| Formula | Symmetry | Method | Remark | Bulk-to-shear modulus ratio | vl [km/s] | vt [km/s] | Debye-averaged speed of sound [km/s] | Debye characteristic temperature [K] | Amorphous limit of the lattice thermal conductivity [W/mK] | experimental value |
|---|---|---|---|---|---|---|---|---|---|---|
| ordered Ba0.75Ca0.25Te | Cmmm, No. 65 | r2SCAN+rVV10 | - | 1.73 | 3.50 | 2.00 | 2.23 | 193 | 0.35 | - |
| ordered Sr0.5Ca0.5F2 | P4/mmm, No. 123 | DFT-r2SCAN | - | 2.11 | 5.89 | 3.17 | 3.54 | 430 | 1.1 | Sr0.5Ca0.5F2 (alloy, Fm-3m): Debye temperature 346 K (diffraction, X-ray Debye-Waller factor) |
| Ag2GaSbTe4 | Fmm2 | r2SCAN+rVV10 | - | 2.97 | 2.91 | 1.40 | 1.58 | 149 | 0.32 | - |
| cubic InKRb2F6 | - | DFT-r2SCAN | - | 2.74 | 3.86 | 1.91 | 2.15 | 239 | 0.60 | - |
| Zn3Au7 | C2/m, No. 12 | DFT-r2SCAN | metallic, and in good metals electrons carry most of the heat | 8.25 | 3.18 | 1.03 | 1.17 | 137 | 0.45 | - |
| V3Cr3Ge2 | R32 | DFT-r2SCAN | metallic, and in good metals electrons carry most of the heat | 0.93 | 6.13 | 4.08 | 4.46 | 572 | 1.5 | - |
| ordered Zr0.5Ti0.5SiSe | P4mm, No. 99 | DFT-r2SCAN | metallic, and in good metals electrons carry most of the heat | 1.22 | 4.60 | 2.88 | 3.17 | 360 | 0.84 | - |
| Zr5S2 | C2/c, No. 15 | DFT-r2SCAN | metallic, and in good metals electrons carry most of the heat | 2.70 | 5.46 | 2.72 | 3.05 | 337 | 0.83 | - |
| ordered MoTe0.5SeS0.5 | P3m1, No. 156 | r2SCAN+rVV10 | metallic, and in good metals electrons carry most of the heat | 1.50 | 3.77 | 2.24 | 2.48 | 268 | 0.60 | - |
| WV2Br12 | C2/m, No. 12 | r2SCAN+U+rVV10 | - | 1.59 | 2.55 | 1.49 | 1.66 | 161 | 0.33 | - |
| CoZr6Si2 | P-62m, No. 189 | DFT-r2SCAN | metallic, and in good metals electrons carry most of the heat | 2.31 | 5.60 | 2.93 | 3.28 | 365 | 0.89 | - |
| silver phosphate | Pmn2_1, No. 31 | DFT-r2SCAN | - | 8.26 | 3.72 | 1.20 | 1.37 | 169 | 0.58 | - |